Simulation summary

With PET-OMAD-S (machine-learned potential), we obtain for orthorhombic InSc₂Al₂N₅ (space group Imm2) a shear modulus (Hill average) of 59.45 GPa, a Young's modulus (Hill average) of 158.6 GPa, a highest zone-centre vibration of the computed cell of 700.2 cm⁻¹, a Poisson's ratio (Hill average) of 0.334, a longitudinal speed of sound in a polycrystal of 7.486 km/s and a transverse speed of sound in a polycrystal of 3.737 km/s.
Calculations on monoclinic BaAuO₂ (space group C2/m) with HSE06 hybrid DFT yield a theoretical band gap of 0.00 eV.